DFT results

BaMg2Au (R3m), Cd substituting for Au, 1 in 8; r2SCAN+D3(BJ)-ATM; density of states within about 0.4 eV of the Fermi level: 0.696 states/eV per atom
bridgmanite (MgSiO3) (Pnma), Se substituting for O (4-fold site), 1 in 24; r2SCAN+D3(BJ); substitution energy: 8.87 eV
Bi₂S₂Se (#166); MACE-MPA-0+D3(BJ) (machine-learned potential); lowest optical phonon at the zone centre (negative if imaginary): 44.42 cm⁻¹
BaIn4Sb2 (C2/m), neutral Sb interstitial, 28-atom cell; HISS; density of states within about 0.4 eV of the Fermi level: 0.277 states/eV per atom
ZnMgCd₂Y₄As₄O₄ (#121); PBEsol; bulk modulus: 77 GPa
TiW (I4/mmm), Hf substituting for Ti (14-fold site), 1 in 16; PBEsol; density of states within about 0.4 eV of the Fermi level: 1.315 states/eV per atom
Zn₂IrTi (#216); optB88-vdW; density of states within about 0.2 eV of the Fermi level: 0.773 states/eV per atom; mean Fermi velocity: 3.162 10⁵ m/s
α-cristobalite SiO₂ (#92), (001)-oriented surface, 8.8 Å thick; SCAN+rVV10; ionization potential: 8.38 eV [experimental value: SiO2 (amorphous): ionisation energy 9.4 eV]
Ti6CSb2 (P-62m), Cl substituting for C, 1 in 6; LDA (remark: doubtful: it includes the strain energy of another functional's geometry); substitution energy: 0.17 eV
CuPtZr₄ (#123), (110)-oriented surface, 7.0 Å thick; optB88-vdW; work function: 4.04 eV
Ta3Mo2Fe (P4/mmm), (110) surface, 4.5 Å film; PBEsol; density of states within about 0.2 eV of the Fermi level: 1.329 states/eV per atom; largest spin moment on one atom: 0.000 μB
Rh₃Zr₂Hf (#71); PBEsol; density of states within about 0.2 eV of the Fermi level: 0.467 states/eV per atom; shear modulus (Hill average): 61.33 GPa; Young's modulus (Hill average): 165.5 GPa; Poisson's ratio (Hill average): 0.349; longitudinal speed of sound in a polycrystal: 4.998 km/s; transverse speed of sound in a polycrystal: 2.406 km/s
Si₄Ge₃Sn (#38), neutral Si on the Sn site, 32-atom supercell, referenced to the pure elements; r²SCAN; formation energy: -0.59 eV
MgSc2N (P63/mmc); PBEsol; volume: 17.4 Å³ per atom
Zr₄AsSe₅ (#12); SevenNet-0 (machine-learned potential); formation energy: -1.30 eV per atom
Ga₄Co₂Zr₃ (#12); LDA; density of states within about 0.2 eV of the Fermi level: 0.670 states/eV per atom
InPd₂S₃ (#164), Sn substituting for In, site fraction 1/6; r2SCAN+rVV10; density of states within about 0.4 eV of the Fermi level: 0.419 states/eV per atom
RhTa (#10), (001)-oriented surface, 18.1 Å thick; PET-MAD-S 1.6 (machine-learned potential); surface energy: 2.30 J/m²
Rh₉Nb₂Sc (#123), neutral Nb on the Sc site, 48-atom supercell, referenced to the pure elements; PET-OMat-S (machine-learned potential); formation energy: 0.35 eV
GaAlPAs (#119); vdW-DF3-opt2; density of states within about 0.4 eV of the Fermi level: 0.465 states/eV per atom
GaInSeTe (#186), freestanding sheet, 1L nanosheet; HSE06+D3; calculated band gap: 2.41 eV
Au₂Nb₃ (#139); PET-OMAD-S (machine-learned potential); formation energy: -0.19 eV per atom
VSe₅ (#63), freestanding sheet, number of layers: 2; rVV10; work function: 4.76 eV
Sr₂TeS (#123); PBEsol; highest zone-centre vibration of the computed cell: 170.6 cm⁻¹; energy of mixing from SrTe and SrS in the Fm-3m structure: 101.2 meV/atom